Crystal; Symmetry; Functional; Lattice parameter a [Å]; Lattice parameter b [Å]; Cell length c [Å]; D_calc [g cm⁻³]; Average nearest-neighbour interatomic distance [Å]; Angle between the a and c axes of the conventional cell [deg]
In3GaN4; Pm; GGA-PBE; 5.647; 3.477; 6.054; 6.569; 2.073; 90.07